Simulation summary

[LAK] F at the N site in amorphous HfO2 and amorphous SiO2 between TiN(001) electrodes with 1.7 additional O per nm², in the electrode's outer plane at interface 1 (with the amorphous HfO2), at a site bonded to 5 Ti, 8.6×10¹³ per cm² (remark: one site in one model; only its sign was checked against measurements): shift of the electron barrier (positive if the effective work function rises) = -0.10 eV